| Formula | Space group | Functional | Remark | Formation energy [eV/atom] |
|---|---|---|---|---|
| PtPd₄Se | C2/m, monoclinic | TM | doubtful: it includes the strain energy of another functional's geometry | -0.07 |
| HgCd₃SSe₃ | Pm, monoclinic | r2SCAN | - | -0.62 |
| NbB₄ | Immm, orthorhombic | PET-OMat-S (machine-learned potential) | - | -0.04 |
| Au₄Pd₃ | Immm, orthorhombic | mBEEF | doubtful: it includes the strain energy of another functional's geometry | -0.11 |
| Cu₂Co₂MoTi₃ | P4mm, tetragonal | PBEsol | - | -0.14 |
| Al₄CuPd₃La₂ | P-4m2, tetragonal | PET-OMAD-S (machine-learned potential) | - | -0.70 |
| Rh₃IrZr₄As₄ | P-43m, cubic | vdW-DF-cx | doubtful: it includes the strain energy of another functional's geometry | -0.97 |
| ZnMn₂C | R-3m, rhombohedral | r2SCAN | - | -0.11 |